When Nb4Co3PtSi8 in No. 121 is calculated with PET-OMat-S (machine-learned potential), the softest optical mode frequency at q = 0 (negative if unstable) is 91.98 cm⁻¹.